Simulation summary

CaRe3(OH)3S4·3H2O (P-3, no. 147) by HSE06 -> calculated least direct gap 3.47 eV, calculated band gap with spin-orbit coupling 3.32 eV, calculated least direct gap with spin-orbit coupling 3.35 eV
AlCu3Ba2Ge4 (P-4m2, no. 115) by r2SCAN -> interband ε2 (0.5 eV) 57, interband ε2 (0.75 eV) 26, interband ε2 (1 eV) 16, interband ε2 (1.25 eV) 13, interband ε2 (1.5 eV) 11, interband ε2 (2 eV) 10
Y6SiSe2S3 (C2/m) by r2SCAN -> states at the Fermi level 0.34 per eV per atom
C13H10ClN3OS (P-1, no. 2) by r2SCAN+rVV10 shifted to the HSE06 gap -> refractive index at long wavelengths 1.84, electronic permittivity 3.38, refractive index at 589 nm 1.90, birefringence at long wavelengths 0.234, birefringence at 589 nm 0.256, Abbe number 18
Ti2Au3 (P4/nmm) by r2SCAN -> energy of formation -0.48 eV per atom
Sn2Pt3Ge2 (C2/m, no. 12) by r2SCAN -> absorption of a small sphere in water (400 to 700 nm) 15 μm²/μm³, absorption of a small sphere in water (700 to 1350 nm) 4.6 μm²/μm³
reppiaite (Mn5V2O12H4) by r2SCAN+U -> electrons per atom (filled shells, Mn 3d) 5.1, band centre from the valence band top (filled shells, Mn 3d) -2.78 eV, electrons per atom (filled shells, V 3d) 2.9, band centre from the valence band top (filled shells, V 3d) -4.78 eV, electrons per atom (filled shells, O 2p) 5.0, band centre from the valence band top (filled shells, O 2p) -4.23 eV
GaAgCa (C2/m, no. 12) by r2SCAN -> width of hyperbolic range 0.00 eV, mean interband ε2 from 800 to 2500 nm 32